{"compound": "Sc2SnSe2S2", "space_group": "Cm", "method": "DFT-LDA", "energy relative to the composition-weighted average of Sc2SnSe4 and Sc2SnS4 in their C2/m forms [meV/atom]": -0.198}